Computed values

ZrO$_2$ (space group P4$_2$/nmc), tetragonal structure, in tension along [110], other stresses relaxed by r2SCAN (remark: past the first instability in r2SCAN) → distance between the Zr-O neighbours that the load stretches most (at 50% tensile strain) 3.277 Å, distance between the Zr-O neighbours that the load stretches most (at 52.5% tensile strain) 3.302 Å, distance between the Zr-O neighbours that the load stretches most (at 55% tensile strain) 3.305 Å